Simulation summary

With r²SCAN with spin–orbit coupling, we obtain for CB electrons in SnAlAgTe₄ (space group I4̄, tetragonal) (remark: The undoped crystal's own electrons and holes change the coefficient by 10 μV/K or more up to 10¹⁹ per cm³ at 900 K, and the second set's often at heavier doping and lower temperature too. Those values hang on the gap, and on giving electrons and holes the same relaxation time. r2SCAN usually makes a gap too narrow. HSE06 gives these bands a gap of 0.96 eV) a S (300 K, doping 1e+18 cm⁻³) of -377 μV/K, a S (300 K, doping 1e+19 cm⁻³) of -190 μV/K, a S (300 K, doping 1e+20 cm⁻³) of -60 μV/K and a S (300 K, doping 1e+21 cm⁻³) of -40 μV/K.